Calculated properties

- an N vacancy near the interface of Si3N4 on the polar faces of Al0.25Ga0.75N, 5.8 Å into the Al0.25Ga0.75N from interface 2, the N face, (000-1), of Al0.25Ga0.75N against Si3N4, at a site bonded to 2 Al + 2 Ga: TASK (remark: one site in one model; shallow levels aren't counted) stable charge state q at EF = EV (Al0.25Ga0.75N) 3 e, charge state with the lowest formation energy for EF at the CBM of Al0.25Ga0.75N 0.00 e
- an O vacancy near the interface of Al2O3 on Al0.25Ga0.75N(0001), 1.7 Å into the amorphous Al2O3 from interface 2, the N face, (000-1), of Al0.25Ga0.75N against Al2O3, at a site bonded to 3 Al: HISS (remark: one site in one model; shallow levels aren't counted; the defect moves or rebonds away from this site; a lower structure may be missing) stable charge state q at EF = EV (Al0.25Ga0.75N) 2 e, charge state with the lowest formation energy for EF at the CBM of Al0.25Ga0.75N 0.00 e